Relaxed structures from a DFT study of a free-standing 0.83 nm diameter [100] nanowire of OsAl (Pm-3m); 12 atoms per repeat

They can include metastable forms, forms that only their symmetry keeps from distorting, and reference structures, such as a clean host or a free molecule. Many lattices were held, and may come from another functional.

A wire (6 Al and 6 Os atoms), relaxed in PBEsol:
12
Lattice="2.9976 0 0 0 18.6 0 0 -9.3 16.1081" pbc="T F F"
Al 0 3.88 4.433
Os 1.499 5.34 5.835
Os 1.499 2.486 5.888
Al 0 6.996 6.927
Al 0 1.029 7.283
Al 0 4.011 7.415
Os 1.499 2.431 8.745
Os 1.499 7.964 8.726
Os 1.499 5.577 8.981
Al 0 3.522 10.4
Al 0 7.243 10.646
Os 1.499 5.321 11.369

A wire (6 Al and 6 Os atoms, net moment 0.1 μB), relaxed in r2SCAN:
12
Lattice="2.9976 0 0 0 18.6 0 0 -9.3 16.1081" pbc="T F F"
Al 0 3.878 4.446
Os 1.499 5.349 5.831
Os 1.499 2.461 5.866
Al 0 6.984 6.944
Al 0 1.041 7.283
Al 0 4 7.403
Os 1.499 7.974 8.728
Os 1.499 2.427 8.753
Os 1.499 5.582 8.986
Al 0 3.54 10.389
Al 0 7.239 10.643
Os 1.499 5.325 11.377
